Computed values

- monoclinic diarsenic triselenide, Cr interstitial defect (Cr_i): r2SCAN+rVV10 chromium Bader net charge at a total defect charge of +3 1.25 e, chromium Bader net charge at a total defect charge of +2 1.13 e, chromium Bader net charge at a total defect charge of -1 1.06 e, chromium Bader net charge at a total defect charge of -2 1.07 e, chromium Bader net charge at a total defect charge of -3 1.09 e
- cristobalite-like germanium(IV) selenide (space group #122), Cr substitutional on Ge (CrGe): r2SCAN+rVV10 chromium Bader net charge at a total defect charge of -3 1.20 e
- ordered In0.5Al0.5P (space group #115), Cr interstitial defect (Cr_i): r²SCAN chromium Bader net charge at a total defect charge of +2 0.94 e, chromium Bader net charge at a total defect charge of +1 0.77 e
- clean (01-12) surface of Cr2O3, top Cr atom (originally bonded to 5 O) carrying 2 HCOO (the surface has 2 H on its O atoms), 1.32 nm² surface cell: r2SCAN+rVV10 (remark: a state may be metastable) q_Bader(Cr) 1.84 e, net Bader charge of all ligands -1.40 e, Δz(Cr), outward positive 0.09 Å, bond length from the Cr atom to its nearest bonded surface atom 1.92 Å, remaining surface coordination of the Cr atom, ligands excluded 4